First-principles data

monoclinic HfO$_{2}$ (P21/c) missing 1.56% of its O atoms, with the resulting vacancies uncompensated, pseudomorphic to the polar phase's (111) plane biaxially strained by +2%, adopting its own minimum-energy orientation, Hf$_{32}$O$_{63}$ cell | GGA-PBEsol (remark: not checked against measurements) | energy referenced to the polar Pca21 film -19.0 meV per formula unit
polar orthorhombic (Pca21) HfO2 with Y on 12.5% of the cation sites and Nb on 12.5% of the cation sites, stress-free, one quasi-random Hf24Y4Nb4O64 cell, uniform polarization reversal through the tetragonal structure | r²SCAN (remark: not checked against measurements) | polarisation switching barrier 46.8 meV per formula unit | total energy change on polarization reversal with the dopant configuration frozen -3.2 meV per formula unit | P$_{s}$ along c (ΔP/2) 50.9 μC/cm2